First-principles data

With r2SCAN+rVV10, we obtain for a surface O atom (bonded to 3 Zr, and to Si of the adsorbate; 0.4 Å below the adsorbate-free surface's top heavy atom) beside intact adsorbed Si(OEt)4 on bare (-111) surface of monoclinic ZrO2 (coverage = 0.75/nm2) a min. O-Zr bond distance of 2.27 Å, a longest O–Zr bond length of 2.33 Å and an O–Si bond length to the adsorbate of 1.74 Å.